PET-OMat-S+D3(BJ) (machine-learned potential) predicts that TiZr2S4Se2 in Cm has a volume of 21.5 Å³/atom.